- 180° DW on (100) in o-HfO2 (Pca21), tetragonal distortion pattern preserved, polar layers aligned, strain perpendicular to the polar axis of 0% along a and +3% along b: r2SCAN+rVV10 (remark: not checked against measurements) calculated bandgap energy (of a single domain, on the supercell's k-mesh) 4.91 eV, calculated bandgap energy (with the walls, on the supercell's k-mesh) 4.73 eV, ΔE_VBM relative to a single domain 0.05 eV, conduction band offset relative to a single domain -0.12 eV
- TiAl (P4/mmm), superlattice intrinsic stacking fault on (111), with a shift of 1/6[11-2]: r2SCAN (remark: rough) dilatation normal to the fault plane -0.02 Å
- the reaction Si3H8* + Cl* → SiH3SiH2SiH2* + HCl* on Si-terminated tetragonal WSi2(112): rev-vdW-DF2 (remark: not checked against measurements) ΔEr (each adsorbed species calculated separately) 0.59 eV
- a-InGaZnO4 at a low density of 5.24 g/cm³, O atom (bonded to 2 In and 1 Zn; 2.67 Å from the defect) at an O vacancy (charge 0; the missing O was bonded to 3 In and 1 Zn; nearest metals In at 1.5 Å, In at 2.0 Å, Zn at 2.8 Å, In at 2.8 Å and In at 3.3 Å): r2SCAN (remark: not checked against measurements; a learned potential made the glass; with the core hole its sign may differ) initial-state contribution to the O 1s binding energy shift from the average over O atoms in the defect-free film -0.54 eV, initial-state O 1s core-level shift (CLS) from the same atom's binding energy in the pristine structure -0.21 eV